PBEsol run on SrPbSn₂O₆ (strontium lead tin oxide) in Imm2, neutral Vac_O (site 2 of 3), 30-atom cell, from the pure elements finished: defect formation energy = 3.92 eV
PBEsol run on intermetallic Ti₄Al in C2/c, Sn_Al, 1 in 6 (remark: doubtful: the average over energy may be far from the value at the Fermi level itself, and can even change the other way) finished: density of states within about 0.4 eV of the Fermi level = 1.272 states/eV per atom
PBEsol run on MgCd₅Se₆ (magnesium cadmium selenide) in R3, S_Se (site 2 of 4), 1 in 12 finished: substitution energy = -0.11 eV
HSE06 run on Pb4SnSe4Te in Cm, (010) surface, 6.5 Å film finished: surface energy = 0.39 J/m2
LDA run on ordered Bi₂S₂.₅Se₀.₅ (010) in C2/m, 8.1 Å film finished: electron affinity = 4.79 eV
r2SCAN run on MgIn₂SnAs₄ (magnesium indium tin arsenide) in I4̄2m, Ag_Mg, 1 in 5 finished: lattice constant a = 6.104 Å, lattice constant c = 12.03 Å, mean distance from the doped site to its 4 nearest neighbours = 2.572 Å, change in volume per atom = -0.193 %
HISS run on RbCrSe₂ (rubidium chromium selenide) in R3̄m finished: largest spin moment on one atom = 3.266 μB
PBEsol run on intermetallic Rh₄Ni₅, thin film exposing the (100) face, about 8 Å thick ({110} on the underlying cubic axes), with Pt for the outermost Ni finished: net moment = 0.50 μB/atom
HSE06 run on ZrRhAg2 in I4/mmm finished: density of states within about 0.2 eV of the Fermi level = 0.206 states/eV per atom, mean Fermi velocity = 7.961 10⁵ m/s
r2SCAN run on HfZrTi₂N₄ (hafnium zirconium titanium nitride) in P4/mmm finished: density of states within about 0.4 eV of the Fermi level = 0.431 states/eV per atom
HISS+SOC run on Pb₂CdSeTe₂ (010) in Imm2, 6.2 Å film finished: calculated band gap = 1.05 eV
r2SCAN run on ZrPd5As in P4/mmm, neutral As vacancy, 28-atom cell finished: mean outward shift of the defect site's first shell of neighbours = -0.021 Å, largest shift of a host atom = 0.026 Å
HSE06 run on Mg2Rh2Al in P4/mbm, (100) surface, 6.3 Å film finished: work function = 3.69 eV
HISS run on V₈AlGe₂ (vanadium aluminum germanide) in C2/m, (110)-oriented surface, 7.9 Å film finished: calculated band gap = 0.00 eV
HSE12 run on TiRh5Zn2 in I4/mmm, (100) surface, 9.8 Å film finished: calculated band gap = 0.00 eV
r2SCAN run on Mo₆S₇Br in P1, middle pair finished: interaction energy of the pair (negative for attraction) = 0.578 eV
PBEsol+D3(BJ) run on H₆AlO₄I in C2/c, Sn_Al, 1 in 4 (remark: doubtful: it includes the strain energy of another functional's geometry) finished: substitution energy = 5.51 eV
r2SCAN run on YbBi₂O₄Cl in P4/mmm, neutral Vac_Yb, 32-atom cell finished: density of states within about 0.4 eV of the Fermi level = 0.607 states/eV per atom
r2SCAN run on intermetallic Mg₄Pt₅Al in P4/mmm finished: energy of formation = -0.96 eV/atom
r2SCAN run on intermetallic BaCuSn (100) in P4/nmm, 7.0 Å film finished: mean distance to the nearest neighbour = 2.866 Å, distance between the film's outermost nuclei = 5.128 Å, shortest distance between two atoms = 2.649 Å
PBEsol run on In2GaScO6 in P1 (remark: doubtful: it relaxed to a cell whose proportions differ from the given one's by over 8%) finished: volume = 12.5 Å³/atom
optB88-vdW run on Ti₆PtTe₂ (titanium platinum telluride) in P6̄2m, neutral Vac_Ti (11-fold site), 27-atom cell finished: density of states within about 0.4 eV of the Fermi level = 0.942 states/eV per atom
LDA run on AcOH in R-3m, (10-10) surface, 4.8 Å film finished: ionization energy = 3.90 eV
PBEsol run on HfVO4 in P21/c finished: energy of formation = -2.88 eV/atom
PBEsol run on NaAuSe₂ (sodium gold selenide) in P2₁/c, (010)-oriented surface, 16.7 Å film finished: electron affinity = 4.50 eV
PET-OMAD-S (machine-learned potential) run on intermetallic BaPd₂InAl in P4/nmm finished: volume = 22.1 Å³/atom
PBEsol run on Mg2RhSi in P63/mmc (remark: doubtful) finished: density of states within about 0.4 eV of the Fermi level = 0.229 states/eV per atom
r2SCAN run on Mn₂TiS₄ (manganese titanium sulfide) in C2/m finished: density of states within about 0.2 eV of the Fermi level = 0.441 states/eV per atom, spin polarisation near the Fermi level = 25.97 %, largest spin moment on one atom = 3.490 μB
DSH run on Ruddlesden-Popper Sr₂TiO₄ in I4/mmm, Sc_Sr, 1 in 10 (remark: doubtful) finished: net spin moment of the cell = 0.500 μB, largest spin moment on one atom = 0.107 μB
mTASK run on BaAg3Sn in I4mm, (100) surface, 5.0 Å film finished: density of states within about 0.2 eV of the Fermi level = 0.450 states/eV per atom
MACE-MPA-0 (machine-learned potential) run on Ag2MnSbSe4 in Pmn21 finished: energy of formation = -0.22 eV/atom
vdW-DF-C09 run on Cs₂KVCl₆ (cesium potassium vanadium chloride) in Fm3̄m, Hf_V, 1 in 4 (remark: doubtful: the average over energy may be far from the value at the Fermi level itself, and can even change the other way) finished: density of states within about 0.4 eV of the Fermi level = 0.310 states/eV per atom